Simulation summary

According to r2SCAN+rVV10, Cs2Pb2Se3 in C2/c has a Cs 5p orbital occupancy per atom of 6.0, a DOS-weighted average of E − E_VBM over occupied Cs 5p states of -8.67 eV, a Pb 6s orbital occupancy per atom of 1.9, a DOS-weighted average of E − E_VBM over occupied Pb 6s states of -7.51 eV, a Pb 6p orbital occupancy per atom of 1.8 and a Se 4p orbital occupancy per atom of 4.8.
At the r²SCAN level, cubic germanium selenide shows a Ge 4s orbital occupancy per atom of 1.9, a DOS-weighted average of E − EF over occupied Ge 4s states of -7.79 eV, a Ge 4p orbital occupancy per atom of 1.9, a Se 4p orbital occupancy per atom of 4.3 and a DOS-weighted average of E − EF over occupied Se 4p states of -3.96 eV.
According to r2SCAN+rVV10, C18H12F3NO3 in P-1, No. 2 has a C 2p orbital occupancy per atom of 2.6, a DOS-weighted average of E − E_VBM over occupied C 2p states of -4.69 eV, a H 1s orbital occupancy per atom of 0.7, a DOS-weighted average of E − E_VBM over occupied H 1s states of -5.29 eV, an O 2p orbital occupancy per atom of 4.5 and a DOS-weighted average of E − E_VBM over occupied O 2p states of -3.91 eV.
At the r²SCAN level, Au8In2Bi in P-1, No. 2 shows a Bi 6s orbital occupancy per atom of 1.9, a DOS-weighted average of E − EF over occupied Bi 6s states of -10.86 eV, a Bi 6p orbital occupancy per atom of 3.3 and a DOS-weighted average of E − EF over occupied Bi 6p states of -3.51 eV.
At the r²SCAN level, Ba2PdCuSn4 in Amm2, No. 38 shows a Sn 5s orbital occupancy per atom of 1.6, a DOS-weighted average of E − EF over occupied Sn 5s states of -7.17 eV, a Sn 5p orbital occupancy per atom of 3.1 and a DOS-weighted average of E − EF over occupied Sn 5p states of -2.26 eV.
According to r2SCAN+rVV10, BaMgBiSb in I4/mmm has a Ba 5p orbital occupancy per atom of 6.0, a DOS-weighted average of E − EF over occupied Ba 5p states of -13.76 eV, a Bi 6s orbital occupancy per atom of 1.8, a DOS-weighted average of E − EF over occupied Bi 6s states of -10.30 eV, a Bi 6p orbital occupancy per atom of 3.7 and a DOS-weighted average of E − EF over occupied Bi 6p states of -1.77 eV.
According to r²SCAN, tricopper silicide (Cu3Si) in Pmmm, No. 47 has a Cu 3d orbital occupancy per atom of 9.7, a DOS-weighted average of E − EF over occupied Cu 3d states of -3.56 eV, a Si 3p orbital occupancy per atom of 3.2 and a DOS-weighted average of E − EF over occupied Si 3p states of -4.87 eV.
At the r2SCAN+rVV10 level, Cs2ReO3Cl3 in Pnma, No. 62 shows a Cl 3p orbital occupancy per atom of 5.6 and a DOS-weighted average of E − E_VBM over occupied Cl 3p states of -1.16 eV.
According to r2SCAN+rVV10, C18H24Cl2N4O2 in P-1, No. 2 has a N 2p orbital occupancy per atom of 3.7, a DOS-weighted average of E − E_VBM over occupied N 2p states of -6.29 eV, a Cl 3p orbital occupancy per atom of 5.7 and a DOS-weighted average of E − E_VBM over occupied Cl 3p states of -0.78 eV.
At the r2SCAN+rVV10 level, KSbS2 in P2/c, No. 13 shows a K 3p orbital occupancy per atom of 6.0, a DOS-weighted average of E − E_VBM over occupied K 3p states of -12.88 eV, a Sb 5s orbital occupancy per atom of 1.8, a DOS-weighted average of E − E_VBM over occupied Sb 5s states of -8.11 eV, a Sb 5p orbital occupancy per atom of 2.5 and a S 3p orbital occupancy per atom of 4.8.
According to r²SCAN, LaRh2Ir in R-3m, No. 166 has a La 5d orbital occupancy per atom of 2.2, a DOS-weighted average of E − EF over occupied La 5d states of -2.64 eV, a La 4f orbital occupancy per atom of 0.2, a DOS-weighted average of E − EF over occupied La 4f states of -1.74 eV, a Rh 4d orbital occupancy per atom of 8.2 and a DOS-weighted average of E − EF over occupied Rh 4d states of -2.56 eV.
According to r2SCAN+rVV10, BiOAt in P4/nmm, No. 129 has an At 6p orbital occupancy per atom of 5.3 and a DOS-weighted average of E − E_VBM over occupied At 6p states of -1.55 eV.